Simulation summary

At the GFN1-xTB (tight binding) level, TiO2 (Pnma) (remark: doubtful: it relaxed to a cell whose proportions differ from the given one's by over 8%) shows an energy relative to the anatase structure of 56.20 meV/atom.